Calculated properties

compound & functional & remark & E_bind (energy released on pairing) for neutral pair from neutral constituents [eV] \\
\hline
a vacancy of In beside an adatom of H in free-standing monolayer InSe & rev-vdW-DF2 & not checked against measurements & 2.19 \\
substitutional Te at one S site next to a vacant S site in the same S plane of freestanding single-layer 2H-MoS2 & HSE06 & not checked against measurements & 0.05 \\
free-standing 2H-MoTe2 ML with W at one Mo site and an H atom adsorbed beside it & r²SCAN+rVV10 & the same atoms are lower as another defect; not checked against measurements & 0.00 \\
substitutional Cl on one Se site with an adjacent Se vacancy on the opposite side of free-standing monolayer 2H-MoSe2 & rev-vdW-DF2 & not checked against measurements & 0.65 \\